## Hf2ZrMoSe8 (space group C2/m)
rVV10 results
remark: not the ground state; doubtful: two programs disagree under rVV10
total magnetic moment per atom: 0.17 Bohr magnetons per atom

## Co2NiAl3 (space group P4/mmm), on the lattice of Co2PtAl3
LDA results
theoretical bandgap: 0.00 eV

## WTiS3Te (space group P3m1)
rVV10 results
stiffness matrix element C13: 14.10 GPa
stiffness matrix element C33: 59.25 GPa
stiffness matrix element C44: 8.05 GPa
largest on-site spin moment: 0.092 μB
Poisson's ratio (Hill): 0.285

## CrPtS2 (space group R-3m)
r2SCAN results
remark: doubtful: it relaxed to a cell whose proportions differ from the given one's by over 8%
atomic volume: 17.5 Å^3/atom

## Sr2CuInO3Te (space group P4/nmm)
HSE06 results
heat of formation: -1.84 eV per atom

## CaPtSi2 (space group P63/mmc)
SOGGA results
frequency of the lowest Γ-point optical mode (negative values denote imaginary frequencies): 66.35 cm-1

## MnNiPdSe6 (space group P312)
r2SCAN results
remark: not the ground state
total magnetic moment per atom: 0.34 Bohr magnetons per atom

## Ca3PbS4 (space group P4/mmm)
r2SCAN results
atomic volume: 24.1 Å^3/atom

## La2NbAsO8 (space group I-4m2), +2% biaxial strain in the (100) plane
evGW@r2SCAN results
theoretical smallest valence-to-conduction band gap at the same k-point: 7.792 eV

## ordered Hf0.5Ti0.5Mo3 (space group Cmmm)
LDA results
theoretical bandgap: 0.00 eV

## Au2ZnSnTe4 (space group I-42m)
r2SCAN+D3(BJ)-ATM results
density of states within about 0.2 eV of the Fermi energy: 0.112 states/eV per atom

## YAu2Si2 (space group I4/mmm), on the lattice of YCu2Si2
PET-OMat-S (machine-learned potential) results
frequency of the lowest Γ-point optical mode (negative values denote imaginary frequencies): 77.74 cm-1

## SbNO (space group I212121)
r2SCAN results
theoretical smallest valence-to-conduction band gap at the same k-point: 1.863 eV

## CsAuS2 (space group P4/mbm), on the lattice of RbAuS2
BEEF-vdW results
theoretical bandgap: 1.05 eV

## Cs2PtH4 (space group I4/mmm)
PBEsol results
stiffness matrix element C13: 11.20 GPa
stiffness matrix element C33: 28.31 GPa
stiffness matrix element C44: 6.35 GPa
Poisson's ratio (Hill): 0.333
longitudinal wave speed c_L in a polycrystal: 2.080 km s⁻¹
transverse sound velocity v_t of the polycrystalline aggregate: 1.040 km s⁻¹

## SrSnSeO6 (space group P312)
HSE06 results
stiffness matrix element C33: 120.4 GPa
stiffness matrix element C44: 40.51 GPa
Poisson's ratio (Hill): 0.291
longitudinal wave speed c_L in a polycrystal: 5.832 km s⁻¹
transverse sound velocity v_t of the polycrystalline aggregate: 3.164 km s⁻¹
elastic Debye temperature θ_D: 440.1 K